Computed values

At the DFT (LDA) level, CrFe2Co2Ni7 [P-4m2, #115] shows a magnetic moment of 0.96 μB/atom.
According to DFT-PBEsol, Sr2HfTiO6 [P4/mmm] has a formation energy of -3.34 eV atom⁻¹.